{"compound": "tungsten", "space_group": "Pm3̄n, cubic", "system": "A15-type, sheared along [100] on the (011) plane, remaining stresses relaxed to zero", "method": "DFT (r2SCAN)", "shortest W-W distance (among the unstrained crystal's neighbours, at the highest stress) [Å]": 2.56, "longest W-W distance (among the unstrained crystal's neighbours, at the highest stress) [Å]": 3.06}